With SevenNet-0 (machine-learned potential), we obtain for FeCo<sub>2</sub>Mn (space group P4mm, No. 99) a shear modulus (Hill average) of 100.8 GPa, a Young's modulus (Hill average) of 278.1 GPa, an elastic constant C11 of 563.3 GPa, an elastic constant C12 of 257.6 GPa, an elastic constant C13 of 350.1 GPa and an elastic constant C33 of 432.3 GPa.

Calculations on WRe<sub>7</sub> (space group Pmmm, No. 47) with DFT (PBEsol) yield a volume of 14.8 Å³ per atom.

With DFT (PBE), we obtain for RbHgBr<sub>3</sub> (space group Pm-3m, No. 221) a lowest optical phonon at the zone centre (negative if imaginary) of 11.95 cm⁻¹.

With DFT (PBE), we obtain for ordered Sn<sub>0.25</sub>Si<sub>0.75</sub>C (space group Amm2, No. 38) (+0.8% uniaxial strain along [100]) a hole mass (harmonic mean over directions) of 0.457 m_e.

Calculations on lithium tetrachlorogallate (space group C2/m, No. 12) (+3% uniaxial strain along [010]) with DFT-LDA yield a volume of 19.7 Å³ per atom.

Calculations on ordered Hf<sub>0.75</sub>Zr<sub>0.25</sub>O<sub>2</sub> (space group Amm2, No. 38) (+2% uniaxial strain along [001]) with r2SCAN meta-GGA yield a longest distance from Zr to its first shell of neighbours of 2.065 Å and a mean transverse strain of -0.197 %.

Calculations on SnCdO<sub>2</sub> (space group Cm, No. 8) with DFT-LDA yield a volume of 14.8 Å³ per atom.

Calculations on Pd<sub>2</sub>CoNiO<sub>4</sub> (space group P2/m, No. 10) (-4.5% uniaxial strain along [001]) with DFT-LDA yield a density of states within about 0.2 eV of the Fermi level of 0.584 states/eV per atom, a spin polarisation near the Fermi level of 36.09 % and a largest spin moment on one atom of 0.460 μB.